Computed values

When MoNbNi6 (P-6m2) (superlattice with 1/1 periodicity) is calculated with SevenNet-l3i5 (machine-learned potential), the E_form is -0.2 eV atom⁻¹.

When InNb (R-3m) is calculated with r2SCAN+SOC (remark: doubtful: it includes the strain energy of another functional's geometry), the E_form is 0.2 eV atom⁻¹.

When AsOYZn (P4/nmm) is calculated with PBEsol, the E_form is -1.9 eV atom⁻¹.

When Ag2AlGaO4 (R-3m) (superlattice with 1/1 periodicity) is calculated with r2SCAN+D3(BJ), the E_form is -1.8 eV atom⁻¹.

When GdLuTi4Ir4 (P4/mmm) (1 + 1 superlattice) is calculated with MACE-MPA-0 (machine-learned potential), the E_form is -0.8 eV atom⁻¹.

We ran PET-MAD-S 1.6 (machine-learned potential) on TaTiW2 (Pmma) (superlattice with 2/2 periodicity) and found that its E_form is 0.0 eV atom⁻¹.

We ran PET-OMat-S (machine-learned potential) on defect chalcopyrite Ga2HgS4 and found that its E_form is -0.5 eV atom⁻¹.

When AlBBi4In4P2 (C222) (superlattice with 1/1 periodicity) is calculated with r2SCAN+D4 (remark: doubtful: it includes the strain energy of another functional's geometry), the E_form is 0.1 eV atom⁻¹.

When CGaHf2 (R-3m) is calculated with rMS-RPBEl (remark: doubtful: it includes the strain energy of another functional's geometry), the E_form is -0.8 eV atom⁻¹.

When W8CoNi (P4/n) (2 + 2 superlattice) is calculated with PBEsol, the E_form is 0.2 eV atom⁻¹.

We ran PBEsol on PdY3Zn2 (P4/mmm) and found that its E_form is -0.5 eV atom⁻¹.

We ran PBEsol+D3(BJ) on Cu2GeSe2Te (Cmc21) (remark: doubtful: it includes the strain energy of another functional's geometry) and found that its E_form is -0.1 eV atom⁻¹.

When AsPS2U2 (P4/nmm) (superlattice with 2/2 periodicity) is calculated with HSE06 (remark: doubtful: it includes the strain energy of another functional's geometry), the E_form is -1.5 eV atom⁻¹.

When BaMgNSrZn (Pmmm) (superlattice with 1/1 periodicity) is calculated with PBEsol, the E_form is -0.3 eV atom⁻¹.

We ran HSE06 on CuInBr4 (I-4) and found that its E_form is -0.9 eV atom⁻¹.

When AsGeMgSb (I212121) (superlattice with 1/1 periodicity) is calculated with LDA (remark: doubtful: it includes the strain energy of another functional's geometry), the E_form is -0.1 eV atom⁻¹.